Simulation summary

r²SCAN gives orthorhombic Ti2PtPd [Cmmm, orthorhombic] a cell length a of 5.636 Å, a lattice parameter b of 7.701 Å and a c-axis length of 2.815 Å. r²SCAN gives a chlorine substitutional on oxygen (Cl_O) (site 1 of 3) in triclinic Ba2LaRuO6 [P-1, triclinic] (1 in every 24 substituted) (remark: not the ground state) a cell length a of 6.158 Å, a lattice parameter b of 6.134 Å, a c-axis length of 6.060 Å, a ⟨dNN⟩ at the dopant site of 2.399 Å and a relative variation of the volume per atom of 1.811 %. GGA-PBEsol predicts that a zinc substitutional on aluminum (Zn_Al) (site 3 of 3) in trigonal Al3B3As4Sb2 [P3m1, trigonal] (16.7% Zn doping) has a cell length a of 3.745 Å, a c-axis length of 19.33 Å, a doped-site bond distance d_avg, averaged over the 4 nearest neighbours of 2.394 Å and a relative variation of the volume per atom of -0.794 %. r2SCAN+D3(BJ) predicts that orthorhombic Zn2Cl3Br [Pmm2, orthorhombic] has a cell length a of 3.696 Å, a lattice parameter b of 3.741 Å and a c-axis length of 10.80 Å. r²SCAN predicts that tetragonal MgSc5Zn4 [P4/mmm, tetragonal] has a cell length a of 3.343 Å, a c-axis length of 17.42 Å, a calculated density of 4.356 g/cc, an average nearest-neighbor distance of 2.904 Å and a minimum atomic pair distance r_min of 2.861 Å. r²SCAN predicts that tetragonal RhPt8 [I4/mmm, tetragonal] has a cell length a of 8.328 Å and a c-axis length of 3.924 Å. r²SCAN gives monoclinic PbSnS2 [C2/m, monoclinic] a cell length a of 13.80 Å, a lattice parameter b of 4.169 Å, a c-axis length of 7.236 Å, a calculated density of 6.324 g/cc, an average nearest-neighbor distance of 2.911 Å and a ∠(a, c) of the conventional cell of 100.2 °. When PbSnS2 (teallite, Pnma) is measured, the density is 6.4 g/cm³. r2SCAN+D3(BJ) gives Sr substituting for Ca in Ca2Bi2Se5 [P-3m1] (1 in 8) a cell length a of 4.175 Å, a c-axis length of 16.64 Å, a doped-site bond distance d_avg, averaged over the 6 nearest neighbours of 3.029 Å and a relative variation of the volume per atom of 0.893 %. r²SCAN gives a nickel substitutional on germanium (Ni_Ge) in chalcopyrite magnesium germanium diphosphide (1 in every 8 substituted) a cell length a of 5.781 Å, a c-axis length of 10.38 Å, a doped-site bond distance d_avg, averaged over the 4 nearest neighbours of 2.200 Å and a relative variation of the volume per atom of -1.377 %. r²SCAN gives a silicon substitutional on lead (Si_Pb) in rock-salt lead(II) selenide (1 in every 16 substituted) a cell length a of 6.169 Å, a doped-site bond distance d_avg, averaged over the 6 nearest neighbours of 3.005 Å and a relative variation of the volume per atom of -0.475 %. r²SCAN predicts that P substituting for O (next to 1 Mo, 1 Ti and 1 V) in V2TiMoO8 [Immm] (1 in 24) has a cell length a of 5.948 Å, a lattice parameter b of 6.426 Å, a c-axis length of 6.848 Å, a doped-site bond distance d_avg, averaged over the 3 nearest neighbours of 2.255 Å and a relative variation of the volume per atom of 5.365 %. r²SCAN predicts that an aluminum substitutional on indium (Al_In) (site 3 of 3) in tetragonal In6GaN7 [I-4m2, tetragonal] (16.7% Al doping) has a cell length a of 3.406 Å, a c-axis length of 34.06 Å, a doped-site bond distance d_avg, averaged over the 4 nearest neighbours of 1.942 Å and a relative variation of the volume per atom of -5.554 %.